Simulation summary

formula; space group; method; Curie–Weiss temperature [K]
La4FeZn; C2/c, No. 15; r2SCAN; 744
La12Co6Sb; Im-3, No. 204; r2SCAN; 131